First-principles data

## W2Cr2P3N [P3m1]
PBE results
remark: doubtful
alloy formation enthalpy from the P3m1 parent compounds WCrN2 and WCrP2: 152.5 meV/atom